1. GaHfSbO<sub>6</sub> (P4<sub>2</sub>nm): r²SCAN (remark: signs depend on the cell's orientation) electronic contribution to the Pockels coefficient r<sub>33</sub> -0.15 pm/V, electronic contribution to the Pockels coefficient r<sub>51</sub> 0.00 pm/V, electronic contribution to the Pockels coefficient r<sub>13</sub> 0.00 pm/V